Calculated properties

formula & system & functional & remark & result \\
\hline
hydrogen–oxygen-vacancy complex in the vicinity of the Si(001)–Si4O5N2 interface & 0.6 Å into the amorphous Si4O5N2 from interface 1 & r2SCAN & one site in one model; this method missed its lab check & Si-H bond length (charge state 0) 1.471 Å; harmonic Si-H stretch wavenumber (charge state 0) 2260 cm-1; anharmonic Si-H stretch wavenumber (charge state 0) 2182 cm-1; harmonic Si-D stretch wavenumber (charge state 0) 1626 cm-1; anharmonic Si-D stretch wavenumber (charge state 0) 1586 cm-1 \\
an O vacancy with added H near the interface of amorphous HfO2 on amorphous SiO2 & 0.8 Å into the amorphous SiO2 from interface 1 & r2SCAN & one site in one model; this method missed its lab check & Si-H bond length (charge state +1) 1.471 Å; harmonic Si-H stretch wavenumber (charge state +1) 2291 cm-1; anharmonic Si-H stretch wavenumber (charge state +1) 2232 cm-1; harmonic Si-D stretch wavenumber (charge state +1) 1648 cm-1; anharmonic Si-D stretch wavenumber (charge state +1) 1617 cm-1 \\
Si dangling bond (backed by three O) with added H near the interface of SiO2 on Si(001) under 1.5% biaxial tension & 3.6 Å into the amorphous SiO2 from interface 2 & r2SCAN & one site in one model; this method missed its lab check & Si-H bond length (charge state 0) 1.467 Å; harmonic Si-H stretch wavenumber (charge state 0) 2297 cm-1; anharmonic Si-H stretch wavenumber (charge state 0) 2230 cm-1; harmonic Si-D stretch wavenumber (charge state 0) 1653 cm-1; anharmonic Si-D stretch wavenumber (charge state 0) 1618 cm-1 \\